Calculated properties

We ran RPBE//rev-vdW-DF2 on the surface reaction Ir(CH2CHCH2)(CO)3(ads) + O(ads) → Ir(CH2CCH2)(CO)3(ads) + OH(ads) on Ir(211) bearing 7.7 preadsorbed O per nm² (slab area 1.82 × 10⁻¹⁴ cm² per cell) (remark: the barrier may be too high, as the path starts above the reactants' lowest state; the clean surface was searched harder than the layer; the clean surface's cell may differ in width; the clean surface's value is doubtful) and found that its transition-state energy relative to that on the clean surface, both referenced to the gas phase is 5.21 eV.
When the first intermediate in the aqueous cleavage of the Si-O bond of Si(OH)2F-OH by HF with H3PO4 (3 further explicit waters, etchant at 1 mol/L, its parts already together, associative path; at this point: adduct) is calculated with B3LYP-D4/C-PCM, the r(Si–O_leaving) is 1.688 Å.
We ran r2SCAN (VASP) on Ga_Au at the (111) CTB in Au (gold) [Fm-3m] and found that its gallium Bader net charge at the nearest site to the fault plane is 0.7 e, its distance from Ga on the site closest to the fault plane to its nearest Au neighbor is 2.893 Å, its distance of the Ga atom from its nominal position when occupying the site nearest the fault plane is 0.00 Å, its Bader charge of Ga far from the fault is 0.7 e, its d_min(Ga–Au) far from the fault is 2.883 Å and its off-center displacement of Ga far from the fault is 0.01 Å.
When a surface Si atom (bonded to O and 2 C, and to Si of the adsorbate; 1.4 Å below the adsorbate-free surface's top heavy atom) beside reacted SiH2 (turned into CH5Si (with CH3 from the slab, on Si)) on α-cristobalite SiO2(101) with 2.4 OSiMe3 and 2.4 OH per nm² (coverage 0.61 per nm²) is calculated with PBEsol ΔSCF on r2SCAN+rVV10 geometries (remark: its lab check passed, but had no case like this; one of several forms of this termination; other products may be lower), the E_B(Si 2p3/2) (adsorbate-free surface E_vac = 0, calibrated to one experimental line) is 105.45 eV and the Si 2p3/2 binding energy shift relative to the substrate peak is -2.14 eV.
We ran HSE06 on B on Ge's site with added H near the interface of GeO2 on Ge(001) (3.6 Å into the Ge from interface 1) (remark: one site in one model) and found that its net magnetic moment (spin only) in charge state -2 is 0.00 Bohr magnetons.
When a Si atom (in C5H16NSi2; bonded to N and 3 C) of reacted SiMe3(NHSiMe3) (split into C5H16NSi2 (on N and Si) and CH3 (on Si)) on clean (0001) surface of β-Si3N4 (surface concentration Γ = 0.67 nm⁻²) is calculated with HSE06 ΔSCF on r2SCAN+rVV10 geometries (remark: not checked against measurements; the surface is metastable, as it has a lower form; other products may be lower), the Si 2p3/2 BE shift relative to Si bonded to N and 3 C in gaseous SiMe3(NHSiMe3) is 1.18 eV.
When *Mo(HBr)(NH)Br3 → *Mo(NH)Br3 + *HBr on β-Mo2N(001) (Mo/N-terminated) is calculated with rev-vdW-DF2 (remark: this method puts whole depositions too far uphill; the program warned about an electronic state), the energy of reaction with all species adsorbed separately is -0.13 eV.
When Pd replacing Ru in intermetallic Ru2Al3 [I4/mmm] is calculated with r2SCAN, the Pd Bader charge is -1.99 e, the magnetic moment on the Pd atom is 0 Bohr magnetons, the V_rel is 1.7 Å³, the d_min(Pd-Al) is 2.57 Å and the d_min(Pd-Ru) is 2.96 Å.
When one impact of a neutral 25 eV Ar atom on reconstructed a-Al2O3 surface with F (incident along the surface normal, on a trajectory passing 1.32 Å from the F atom 0.7 Å above the top and 1.45 Å from the Al atom 0.5 Å below the top, substrate at 0 K, at the moment of maximum force on the projectile) is calculated with HSE06 on r2SCAN geometries (remark: not checked against measurements; one trajectory, not a mean; a learned potential made the glass), the potential energy relative to the slab at rest and the projectile at infinity is 8.08 eV.
We ran HSE06 on La replacing Zr next to La replacing Hf in HfZrO4 (hafnium zirconate) [Pc] (polar orthorhombic phase, Hf and Zr in alternate (001) planes, charge -1, spin 1/2, about C1 symmetry, nucleus: La with 8 O at 2.22 to 3.00 Å, part of the defect, 6.36 Å from the atom with the most spin) (remark: this charge is never the stable one; the defect's images may have set the spin's place) and found that its spin density integrated over the atom's Voronoi cell is 0.000 electrons.
When Nb replacing C in Si2CN4 (silicon carbodiimide nitride) [Aea2] (Δμ_i = 0 for all elements, relative to the elemental phases) is calculated with rev-vdW-DF2 with HSE06 band edges (remark: not converged with the cell's size; not checked against measurements), the formation energy (E_F = E_g/2) is 1.26 eV and the lowest-formation-energy charge state at midgap is 1 e.
We ran r2SCAN on an O atom (bonded to 3 In and 1 Zn; 2.94 Å from the defect) at an O vacancy (charge 0; the missing O was bonded to 5 Zn; nearest metals Zn at 1.7 Å, Zn at 1.8 Å, Zn at 2.0 Å, Zn at 2.1 Å and Zn at 2.5 Å) in amorphous In-Zn oxide (In:Zn = 1:2) (remark: such values missed their lab check; a learned potential made the glass; it may ionize in a larger cell) and found that its nuclear quadrupole coupling constant C_Q of ¹⁷O is 2.53 MHz and its quadrupolar asymmetry parameter η_Q is 0.29.